First-principles data

Task: estimate the RPBE ΔSCF on r2SCAN+rVV10 geometries result for a surface Ru atom (bonded to H and 9 Ru, and to N of the adsorbate; 0.1 Å above the adsorbate-free surface's top heavy atom) beside the adsorbed product of the step NH3 → NH2* + H* (NH3 dissociates at a bond to H) on bare Ru(0001) surface (coverage = 0.99/nm2) (remark: the product may have lower forms).
Answer: core-level Ru 3d5/2 binding energy (from the Fermi level, calibrated to one measured line) 279.88 eV and core-level Ru 3d5/2 binding-energy shift (relative to the substrate's own line) -0.11 eV